First-principles data

α-Ge, Au at a substitutional site, at the measured lattice, charge 0, spin 1/2, about Cs symmetry, nucleus: Ge with 4 Ge at 2.45 Å, 4.0 Å from the atom with the most spin, mean of 2 alike / r2SCAN on HSE06 geometries (remark: sensitive to the k-mesh) / net spin within the atom's Voronoi cell: 0.034 electrons
V_O near the a-SiO2/β-Ga2O3(010) interface, 0.9 Å into the β-Ga2O3 layer from interface 1, site with 3 gallium neighbours / HSE06 (remark: one site in one model; this method missed its lab check) / U_eff (q = +1): -0.49 eV
nitrogen adatom on a clean silver (111) surface, 0.87 adsorbates per nm² / vdW-DF2 / shortest interfacial N-Ag bond, adsorbate N to substrate Ag: 2.14 Å
am-SiO2 with 4.1 F per nm² of surface, etch step (*O)SiF3 + CF3(g) → *O• + SiF3(CF3)(g) (CF3• breaking the last Si-O back bond, from the Si side; once the site has reacted with 1 HF), initial bond lengths at one Si site: Si–F 1.56, 1.56, 1.57 Å, Si–O 1.60 Å, cell area 1.45 nm² / rev-vdW-DF2//r2SCAN+rVV10 (remark: not checked against measurements; one patch of a glass that a learned potential made; one site of one small amorphous model; the surface is metastable, as it has a lower form) / adsorption energy of the reactant in the initial state, negative when bound: -0.27 eV / reaction energy from the separated reactants to the separated products: 2.41 eV / E(adsorbed products) − E(separated reactants): 2.24 eV / product desorption energy: 0.17 eV
normal spinel MgAl2O4, Sr-for-Mg substitution / HSE06 (remark: a charge may not be stable; the host's gap may be too narrow) / (+2/+1) level relative to the valence band maximum: 0.27 eV / (+2/+1) level's depth below the conduction band minimum: 6.91 eV / (+1/0) level relative to the valence band maximum: 0.43 eV / (+1/0) level's depth below the conduction band minimum: 6.75 eV
gas-phase protolysis TaCp(CO)4 + N2H4 → Ta(NH2NH)(CO)4 + CpH / transition-state theory with Eckart tunneling on ωB97M-V//ωB97X-D3(BJ) (remark: this method missed its lab check on rates) / log10 rate constant (cm3 molecule-1 s-1, 100 °C, high-P limit): -34.8 / log10 rate constant (cm3 molecule-1 s-1, 200 °C, high-P limit): -30.7 / log10 rate constant (cm3 molecule-1 s-1, 300 °C, high-P limit): -27.9 / log10 rate constant (cm3 molecule-1 s-1, 400 °C, high-P limit): -26.0
platinum diffusion along the CSL heterointerface of Cu(111) and Ta-terminated TaN(0001) in the WC structure, 4:3 heterointerface supercell, azimuthal angle 30°, misfit strain of -0.6% and -0.6% accommodated in TaN / RPBE (remark: the same calculation in r2SCAN missed its lab check; an idealized interface) / energy of Pt in the substitutional position above its ground-state configuration there: 0.00 eV / energy of substitutional Pt paired with an Cu-site vacancy, relative to the lowest-energy Pt state there: 0.45 eV
single Au adatom at a triangular-microfacet step edge (B step) on the (0001) face of Re / RPBE / ΔE(terrace → step foot): -0.251 eV
F_O in amorphous In-Ga-Zn-O (In:Ga:Zn = 2:3:1), mean over 3 sites with 2 In + 1 Ga around the defect's anion / HSE06 (remark: a learned potential made the glass; not checked against measurements; a lower hop is often missed; one hop doesn't show how mobile it is) / lowest single-hop migration barrier of F, charge +1: 1.15 eV
WSe2, primary Se recoil, 2H, bonded to 3 W, 150 atoms at 0 K, r2SCAN+rVV10 lattice, kick [-0.11 -0.89 1 -0.55], 104° off bond, 1.2 Å impact parameter with the Se atom 4.9 Å ahead, one run after a 11.9 eV kick / r2SCAN molecular dynamics (remark: may be off, as a trajectory didn't conserve energy well) / E_pot(t = 7.21 fs) − E_pot(perfect crystal): 0.74 eV / E_pot(t = 9.37 fs) − E_pot(perfect crystal): 1.13 eV / E_pot(t = 13.8 fs) − E_pot(perfect crystal): 2.03 eV / E_pot(t = 18.44 fs) − E_pot(perfect crystal): 2.98 eV / E_pot(t = 28.54 fs) − E_pot(perfect crystal): 4.86 eV / E_pot(t = 43.22 fs) − E_pot(perfect crystal): 6.80 eV
amorphous multicomponent oxide with In, Ga and Zn cations in a mole ratio of 1:2:1, O atom (bonded to 1 In and 2 Ga; 2.74 Å from the defect) at an O vacancy (charge 0; the missing O was bonded to 2 In, 1 Ga and 1 Zn; nearest metals Zn at 1.7 Å, In at 2.1 Å, In at 2.1 Å, Ga at 2.5 Å and In at 3.3 Å) / LAK on r2SCAN geometries (remark: such values missed their lab check; a learned potential made the glass) / ¹⁷O quadrupolar coupling constant C_Q: 5.32 MHz
rhombohedral BaTiO3, Pb-for-Ba substitution / r2SCAN / distance between Pb and its nearest neighbor O in the +2 charge state: 2.23 Å / off-centre displacement of the Pb atom at charge +2: 0.63 Å